First-principles data

Within PW6B95-D3(BJ)//ωB97X-D3(BJ), the gas-phase protolysis Mo(N(CH3)2)4 + CH3CH(CH3)OH → Mo(CH3CH(CH3)O)(N(CH3)2)3 + HN(CH3)2 (remark: the same calculation in ωB97M-V missed its lab check on activation energies) is found to have an activation enthalpy ΔH‡ at 298 K for the singlet pathway from isolated reactants of 13.6 kJ mol⁻¹.